Computed values

Within r2SCAN, SrRh6Si4 (P-6m2) is found to have an average interband dielectric loss factor ε″ over the 800–2500 nm band of 30. Within r2SCAN, La2Zn6Si3 (P-62m) is found to have a partial DOS of La 5d states at EF per eV and La atom of 0.20, a partial DOS of La 4f states at EF per eV and La atom of 0.028, a partial DOS of Zn 3d states at EF per eV and Zn atom of 0.003 and a partial DOS of Si 3p states at EF per eV and Si atom of 0.045. Within r2SCAN, SrCuAuP (P4/nmm) is found to have a calculated electronic band gap of 0.00 eV. Within r2SCAN+rVV10, C12H7Cl3 (trichlorobiphenyl) (Cc) is found to have a number of electrons in occupied 2p states per C atom of 3.0, a number of electrons in occupied 1s states per H atom of 0.7, a H 1s-band center vs. VBM (occupied states) of -5.90 eV, a number of electrons in occupied 3p states per Cl atom of 5.1 and a Cl 3p-band center vs. VBM (occupied states) of -3.43 eV.